At the r2SCAN level, Mg4ZnSe5 in Cmc21 (temperature: 300) shows a lattice thermal conductivity in its best direction at 300 K by the Boltzmann equation in r2SCAN of 14.00 W/(m K), a mean lattice thermal conductivity with one isotope of each element at 300 K by the Boltzmann equation in r2SCAN of 12.72 W/(m K), a share of the heat-carrying phonons' scattering that is by four-phonon collisions at 300 K by the Boltzmann equation in r2SCAN of 14.3 %, a free path beyond which half of the heat is carried at 300 K by the Boltzmann equation in r2SCAN of 125.4 nm, a lattice thermal conductivity along a at 300 K by the Boltzmann equation in r2SCAN of 10.33 W/(m K) and a lattice thermal conductivity along b at 300 K by the Boltzmann equation in r2SCAN of 11.86 W/(m K).
At the r²SCAN+rVV10 level, trigonal WSeS in P-3m1, #164 shows a lattice thermal conductivity in its best direction at 300 K by the Boltzmann equation in r2SCAN of 80.74 W/(m K).
According to r²SCAN+rVV10, insoluble anhydrite (CaSO$_{4}$) has a lattice thermal conductivity in its best direction at 300 K by the Boltzmann equation in r2SCAN of 6.36 W/(m K).
According to r2SCAN, triclinic CuAl$_{2}$Se$_{3}$I in P1, #1 (temperature: 300) has a lattice thermal conductivity in its best direction at 300 K by the Boltzmann equation in r2SCAN of 2.18 W/(m K), a mean lattice thermal conductivity with one isotope of each element at 300 K by the Boltzmann equation in r2SCAN of 1.74 W/(m K), a share of the heat-carrying phonons' scattering that is by four-phonon collisions at 300 K by the Boltzmann equation in r2SCAN of 27.1 %, a free path beyond which half of the heat is carried at 300 K by the Boltzmann equation in r2SCAN of 38.0 nm, a lattice thermal conductivity along a at 300 K by the Boltzmann equation in r2SCAN of 1.55 W/(m K) and a lattice thermal conductivity along b at 300 K by the Boltzmann equation in r2SCAN of 1.67 W/(m K).